DFT results

We ran PET-OMat-S (machine-learned potential) on WVC2 (Pmm2) and found that its formation energy from the elements is -0.19 eV per atom.

We ran PET-OMAD-S+D3(BJ) (machine-learned potential) on AsHg₂RbSe (I4̄m2, no. 119) and found that its formation energy from the elements is -0.23 eV per atom.

We ran LDA on N₂VW (Pmm2, no. 25) and found that its formation energy from the elements is -1.13 eV per atom.

When Cd₂MgPb (P6₃/mmc, no. 194) is calculated with MACE-MPA-0 (machine-learned potential) (remark: doubtful: it relaxed to a cell whose proportions differ from the given one's by over 8%), the formation energy from the elements is 0.11 eV per atom.

When ClPbSbSn (Amm2, no. 38) is calculated with AM05, the formation energy from the elements is -0.27 eV per atom.

We ran PBE on MoRu2Al (Fm-3m) and found that its formation energy from the elements is -0.30 eV per atom.

When BFeMn (Fmmm, no. 69) is calculated with PBE, the formation energy from the elements is -0.33 eV per atom.

We ran LDA on GaAl3N4 (Cm) (remark: doubtful: it includes the strain energy of another functional's geometry) and found that its formation energy from the elements is -1.44 eV per atom.